Sc$_{4}$Os$_{3}$In in P4/mmm
functional: r²SCAN
enthalpy of formation: -0.5 eV/atom

TiMo$_{3}$C$_{4}$ in P-3m1
functional: r²SCAN
enthalpy of formation: -0.3 eV/atom

Pd$_{5}$Tl$_{3}$ in C2/c
functional: r²SCAN
enthalpy of formation: -0.3 eV/atom

CsPdSe in P21/c
functional: r²SCANh
enthalpy of formation: -0.9 eV/atom